Calculated properties

When the ordered Hf₁.₅Zr₀.₅O₃(011) surface in Cmm2 is calculated with DFT (r2SCAN), the surface energy is 1.9 J/m². When the SrLa₃Cr₂Ru₂O₁₂(112̄) surface in P1 is calculated with DFT (r2SCAN), the surface energy is 1.5 J/m². We ran DFT (r2SCAN) on the Mo₃Sb(211) surface in Pm3̄n and found that its surface energy is 1.9 J/m². When the ReSiB(211) surface in I4mm is calculated with DFT (r2SCAN), the surface energy is 2.4 J/m².